| Formula | Symmetry | System | Theory | Result | experimental value |
|---|---|---|---|---|---|
| tetragonal TaNb7 | P4/mmm | - | DFT-PBEsol | min. optical phonon freq. at Γ (imag. as negative) 99.35 cm⁻¹ | - |
| β-Ga2O3 | C2/m | +2% biaxial strain in the (001) plane | DFT-r2SCAN | min. optical phonon freq. at Γ (imag. as negative) 111.1 cm⁻¹; average high-frequency dielectric constant 3.822; isotropically averaged refractive index n(λ → ∞) 1.955 | unstrained Ga2O3 (C2/m): electronic permittivity 3.7 (from n squared); unstrained Ga2O3 (β, C2/m): refractive index 1.95 (at 800 nm, approximate, anisotropy very small) |
| tetragonal CdZn8 | I4/mmm | - | DFT-PBEsol | min. optical phonon freq. at Γ (imag. as negative) 57.31 cm⁻¹ | - |
| B19 VPt | Pmma | - | PET-OMAD-S (machine-learned potential) | min. optical phonon freq. at Γ (imag. as negative) 96.32 cm⁻¹ | - |